trigonal ZrSn$_{3}$SSe$_{7}$ (No. 156) was studied in rVV10, where its bulk modulus equals 35 GPa.

CaLaInSn (F-43m) was studied in BEEF-vdW, where its bulk modulus equals 40 GPa.

Within DFT (r2SCAN), tetragonal FeNi$_{4}$ (No. 87) is found to have a bulk modulus of 210 GPa.

Within DFT-PBEsol, monoclinic LaGa$_{2}$Cu$_{3}$O$_{6}$ (No. 12) (remark: doubtful: it relaxed to a cell whose proportions differ from the given one's by over 8%) is found to have a bulk modulus of 137 GPa.